Computed values

r2SCAN meta-GGA run on GaAl4N5 in I4/m, at 8 GPa finished: V/N = 8.2 Å³/atom
HSE06 hybrid DFT run on L21 TiFe2Si finished: lowest optical phonon frequency at Γ (imaginary shown as negative) = 323.2 cm-1